Computed values

formula & symmetry & system & method & remark & result \\
\hline
IrMgSrO$_{6}$ & P312, no. 149 & neutral magnesium self-interstitial (Mg$_\text{i}$), 27-atom supercell, referenced to the pure elements & PBEsol & - & formation energy -5.16 eV \\
RuZnSn4 & I4/mcm & neutral Ru-on-Zn antisite, 24-atom cell & HSE03 & - & density of states within about 0.4 eV of the Fermi level 0.241 states/eV per atom \\
hcp silver & - & nickel substitutional (Ni$_\text{Ag}$), 1 out of 36 & PBEsol+DMFT & - & largest lasting moment of a d shell in the paramagnet 0.514 μB; largest instantaneous moment of a d shell 0.984 μB \\
Sn$_{2}$Zn$_{2}$La$_{3}$(100) surface & Immm, no. 71 & 8.9 Å thick film & optPBE-vdW & - & density of states within about 0.2 eV of the Fermi level 1.207 states/eV per atom \\
BaSr3Pt4In8 & Cm & - & r2SCAN & doubtful: it includes the strain energy of another functional's geometry & energy of mixing from BaPtIn2 and SrPtIn2 in the Cmcm structure 5.031 meV/atom \\
Al$_{2}$TaTi$_{3}$C$_{2}$ & P3m1, no. 156 & - & r2SCAN & - & formation energy -0.80 eV per atom \\
Al$_{4}$Cu$_{2}$Ag & R$\bar{3}$m, no. 166 & neutral copper vacancy (V$_\text{Cu}$), 28-atom supercell, referenced to the pure elements & LDA & doubtful: it includes the strain energy of another functional's geometry & formation energy 0.98 eV \\
Ru$_{2}$LaP$_{2}$(101) surface & I4/mmm, no. 139 & 7.5 Å thick film & r2SCAN & doubtful: it includes the strain energy of another functional's geometry & surface energy 1.56 J/m² \\
Pd$_{2}$Ti & I4/mmm, no. 139 & - & r²SCAN+rVV10 & - & density of states within about 0.4 eV of the Fermi level 0.590 states/eV per atom \\
BiInAg(100) surface & Immm, no. 71 & 4.2 Å thick film & r²SCAN+SOC & - & density of states within about 0.2 eV of the Fermi level 0.675 states/eV per atom \\
NbVTaTiO$_{8}$ & Pmm2, no. 25 & - & optB88-vdW & - & calculated band gap 0.00 eV \\
MoLiNa$_{2}$O$_{3}$F$_{3}$ & R3, no. 146 & - & CHGNet 0.3.0 (machine-learned potential) & - & volume 13.0 Å³ per atom \\
CdPb$_{2}$Se$_{2}$Te & P$\bar{3}$m1, no. 164 & neutral lead vacancy (V$_\text{Pb}$), 24-atom supercell & HSE12 & - & calculated widest gap near the Fermi level 1.206 eV; calculated gap between filled and empty levels 0.154 eV \\
H$_{8}$N$_{2}$IBr & P4mm, no. 99 & - & r2SCAN & doubtful: it includes the strain energy of another functional's geometry & energy of mixing from H4NI and H4NBr in the P4/nmm structure 3.035 meV/atom \\
Al$_{8}$Mo$_{3}$ & C2/m, no. 12 & gold incorporated on the molybdenum sublattice (Au$_\text{Mo}$) (11-fold site), 1 out of 9 & r2SCAN & - & substitution energy 1.22 eV \\
In$_{4}$TlI$_{5}$(100) surface & Immm, no. 71 & 4.8 Å thick film & r2SCAN & - & ionization energy 5.49 eV \\